Si (Fd-3m) with Ga on 3.12% of the Si sites (1.5×10²¹ cm⁻³), periodic array of neutral dopants, at the undoped r2SCAN lattice, no spin-orbit coupling
functional: r²SCAN
remark: not checked against measurements
valence-band shift ΔE$_v$ relative to the undoped crystal, aligned at the host cores: 0.214 eV
Bloch character retained by the valence band edge: 93 %
VBM weight on Ga: 8.3 %
ΔE$_{CBM}$ (doped minus undoped, host cores aligned): 0.115 eV
retained spectral weight at the conduction band minimum (CBM): 98 %
Ga character at the bottom of the conduction band: 3.0 %